crystal, space group, case, functional, electron affinity [eV]
K2Na3SiP3, Pnma, "(101) surface, ending in Na over P, from the bulk band edges", DFT-HSE06, 1.81
monoclinic Cu2ZnSiTeS3, No. 8, "(010)-oriented surface, terminated by S over Cu, from the bulk band edges", DFT-r2SCAN, 4.19
kukharenkoite-(La) (Ba2La(CO3)3F), -, "(013)-oriented surface, terminated by F over 4 O, from the bulk band edges", DFT-r2SCAN, 1.47
monoclinic LuYO2(O2), No. 8, "(010)-oriented surface, terminated by LuYO2(O2) over LuYO2(O2), from the bulk band edges", DFT-r2SCAN, 0.42